First-principles data

Formula  Space group  System  Functional  Remark  (3+/2+) defect level below the bottom of the conduction band [eV]  (2+/1+) defect level above the top of the valence band [eV]  (2+/1+) defect level below the bottom of the conduction band [eV]  (1+/0) defect level above the top of the valence band [eV]  (1+/0) defect level below the bottom of the conduction band [eV]
3C-SiC  F-43m  La on C's site  r2SCAN with HSE06 band edges  further charges may be stable  1.22  1.86  0.37  1.91  0.32